Simulation summary

According to vdW-DF-C09, Fe on the vanadium site (next to 2 Al, 6 Cr and 6 V) in V6Cr5Al (Immm) (8.33% Fe) has a density of states within about 0.4 eV of the Fermi energy of 0.837 states/eV per atom. At the DFT-r2SCAN level, Ge on the Ga site (site 1 of 5) in Ba2CuGa7 (Cmm2) (1 in 21) (remark: doubtful) shows a density of states within about 0.4 eV of the Fermi energy of 0.317 states/eV per atom. According to rev-vdW-DF2, Ca2NiC2 (P-3m1) has a density of states within about 0.4 eV of the Fermi energy of 0.527 states/eV per atom. At the DFT (LDA) level, neutral H in an interstitial position in V2ReMoS8 (Pmm2) (24-atom cell) shows a density of states within about 0.4 eV of the Fermi energy of 0.179 states/eV per atom. According to r2SCAN+rVV10, Pd on the Rh site in NbRhNi4 (F-43m) (1 in 4) (remark: doubtful: a missing or small moment may come from starting with too little spin, or none) has a density of states within about 0.4 eV of the Fermi energy of 1.021 states/eV per atom. According to HSEsol, C on the N site (next to 1 Al) in Ga2AlNAs2 (P3m1) (12.5% C) has a density of states within about 0.4 eV of the Fermi energy of 0.076 states/eV per atom. At the DFT-HSE06 level, Ru2Co3Ni5Ag6 (P1) shows a density of states within about 0.4 eV of the Fermi energy of 0.311 states/eV per atom, a spin polarization near the Fermi level of -24.28 % and a largest local spin magnetic moment μ_spin of 2.233 μB. According to HISS, Ni on the Ir site in MnIrPt2 (P4/mmm) (1 in 8) has a density of states within about 0.4 eV of the Fermi energy of 0.475 states/eV per atom, a spin polarization near the Fermi level of -1.06 %, a net spin magnetization integrated over the cell of 2.201 μB and a largest local spin magnetic moment μ_spin of 4.409 μB.